| Formula | Space group | Theory | Remark | Energy of mixing ΔE_mix (reference states: K₃WS₄ and Rb₃WS₄, both in space group I4̄3m) [meV per atom] |
|---|---|---|---|---|
| Rb₂KWS₄ | I4̄2m | r²SCAN+SOC | doubtful: the cell and its end members may not have kept one structure | 0.356 |